First-principles data

Within B3LYP-D4/C-PCM with 12 explicit outer waters, aqueous [WO2(C6H5O)(OH)2]⁻ (trigonal bipyramidal, singlet, ligand bound by 1 phenolic O; ligand, in any protonation state: phenolate) is found to have a mean W–O(phenolic) bond length of 2.007 Å, an average W–O(oxo) bond length of 1.753 Å, a ⟨r(W–OOH)⟩ of 1.960 Å, a hydrogen-bond number NHB (donor: solute, acceptor: outer waters) of 1 and a no. of H-bonds accepted from outer H₂O of 5.